Simulation summary

PbSi5C3Ge3 (P3m1), at 4 GPa
functional: rev-vdW-DF2
atomic volume: 15.1 Å³/atom